We ran DFT (PBE) on cubic antiperovskite Ca3SnO and found that its net magnetic moment μ is 0.0 μ_B/atom.